We ran rev-vdW-DF2//r2SCAN+rVV10 on the reaction HBr(g) → HBr(surface, split or whole) on HBr/anatase-TiO2(101) (coverage 2.6 nm⁻², clean starting surface) (A = 1.16 nm² per surface cell) (remark: not checked against measurements) and found that its ΔEr averaged over coverage from 0 to this value is -1.06 eV and its ΔEr averaged over the coverage interval starting at 1.7 nm⁻² and ending at this coverage is -1.10 eV.